trigonal AsInNb2S4 (space group P-3m1, No. 164) was studied in PET-OMat-S (machine-learned potential), where its shear modulus (Hill average) equals 24.24 GPa, its Young's modulus (Hill average) equals 65.22 GPa, its elastic constant C11 equals 131.1 GPa, its elastic constant C12 equals 56.97 GPa, its elastic constant C13 equals 28.61 GPa and its elastic constant C33 equals 142.0 GPa.

Within PET-MAD-S 1.6 (machine-learned potential), Ni4N (space group P-43m) (-1% biaxial strain in the (001) plane) is found to have an energy relative to the unstrained cell of 0.474 meV/atom and a mean in-plane stress, positive in tension of -0.716 GPa.

Within PBE0, monoclinic Al6AsP4Sb (space group Cm, No. 8) is found to have a calculated smallest direct gap of 2.515 eV.

Td-WSe2 (space group Pmn21) was studied in MACE-MPA-0 (machine-learned potential) (remark: doubtful: it includes the strain energy of another functional's geometry), where its energy of formation equals -0.46 eV per atom. As measured, WSe2 (P63/mmc) has a formation enthalpy of -190.2 kJ/mol (298.15 K, third-law evaluation of vapour pressures at 1173-1423 K, uncertainty 10 kJ/mol, Knudsen effusion).

Within r²SCAN+D3(BJ), WMoS4 (space group P-6m2) (+1% uniaxial strain along [0001]) is found to have a mean transverse strain of -0.030 %.

monoclinic Se2Zr (space group P2_1/c, No. 14) was studied in DFT (LDA) (remark: doubtful: it includes the strain energy of another functional's geometry), where its energy of formation equals -1.28 eV per atom.

Within HSE06@PBE, monoclinic GeSeSnTe (space group Pm, No. 6) is found to have a calculated smallest direct gap of 0.984 eV.

hexagonal GaInS2 (space group P-6m2, No. 187) was studied in PBE+D4, where its bulk modulus equals 37 GPa.

Within PET-OMAD-S (machine-learned potential), trigonal CdS2Zn (space group P3m1, No. 156) ((11-20) in-plane biaxial strain of -2%) is found to have an energy relative to the unstrained cell of 5.600 meV/atom and a mean in-plane stress, positive in tension of -1.992 GPa.

Within B3LYP, monoclinic Cu3InO2 (space group P2, No. 3) ((001)-plane biaxial strain: +3.6%, cell clamped out of plane) is found to have a calculated smallest direct gap of 1.326 eV.

Within LAK, tetragonal Ba2HfO6Zr (space group P4/mmm, No. 123) is found to have a calculated band gap of 4.05 eV.

tetragonal Pb4Se5Sn (space group I4/mmm, No. 139) ((001) in-plane biaxial strain of +1.5%) was studied in GFN1-xTB (tight binding), where its energy relative to the unstrained cell equals 10.03 meV/atom and its mean in-plane stress, positive in tension equals 4.077 GPa.